Simulation summary

G0W0@ωB97X-D3(BJ)//ωB97X-D3(BJ) gives gaseous TiCl3(hmds) (name: (bis(trimethylsilyl)amido)trichlorotitanium) (remark: not checked against measurements) an IE of occupied level 7, numbered from the top with degenerate levels merged of 12.1 eV, an IE of occupied level 8, numbered from the top with degenerate levels merged of 12.4 eV, an IE of occupied level 9, numbered from the top with degenerate levels merged of 12.5 eV, an IE of occupied level 10, numbered from the top with degenerate levels merged of 12.6 eV, an IE of occupied level 11, numbered from the top with degenerate levels merged of 12.7 eV and an IE of occupied level 12, numbered from the top with degenerate levels merged of 13.2 eV.
G0W0@ωB97X-D3(BJ)//ωB97X-D3(BJ) predicts that gaseous RhCp2 (name: bis(cyclopentadienyl)rhodium) (remark: not checked against measurements) has an IE of occupied level 7, numbered from the top with degenerate levels merged of 9.7 eV, an IE of occupied level 8, numbered from the top with degenerate levels merged of 10.3 eV, an IE of occupied level 9, numbered from the top with degenerate levels merged of 10.7 eV, an IE of occupied level 10, numbered from the top with degenerate levels merged of 12.3 eV, an IE of occupied level 11, numbered from the top with degenerate levels merged of 12.7 eV and an IE of occupied level 12, numbered from the top with degenerate levels merged of 13.0 eV.
G0W0@ωB97X-D3(BJ)//ωB97X-D3(BJ) predicts that gaseous ScCl3(thf) (name: trichloro(tetrahydrofuran)scandium) (remark: not checked against measurements) has an IE of occupied level 7, numbered from the top with degenerate levels merged of 12.5 eV, an IE of occupied level 8, numbered from the top with degenerate levels merged of 13.5 eV, an IE of occupied level 9, numbered from the top with degenerate levels merged of 13.6 eV, an IE of occupied level 10, numbered from the top with degenerate levels merged of 14.0 eV, an IE of occupied level 11, numbered from the top with degenerate levels merged of 14.4 eV and an IE of occupied level 12, numbered from the top with degenerate levels merged of 15.7 eV.
G0W0@ωB97X-D3(BJ)//ωB97X-D3(BJ) predicts that gaseous RuClBr3 (name: tribromochlororuthenium) (remark: not checked against measurements) has an IE of occupied level 7, numbered from the top with degenerate levels merged of 13.3 eV, an IE of occupied level 8, numbered from the top with degenerate levels merged of 13.6 eV, an IE of occupied level 9, numbered from the top with degenerate levels merged of 14.1 eV, an IE of occupied level 10, numbered from the top with degenerate levels merged of 24.4 eV and an IE of occupied level 11, numbered from the top with degenerate levels merged of 25.2 eV.